Simulation summary

- Pd$_{4}$SnSi (Pnma): r2SCAN+rVV10 formation energy -0.6 eV per atom
- Cu$_{2}$ZnSiTe$_{4}$ (I$\bar{4}$): DFT-HSE06 calculated band gap 1.3 eV [measured: Cu2ZnSiTe4 (tetragonal, I-42m): band gap = 1.47 eV]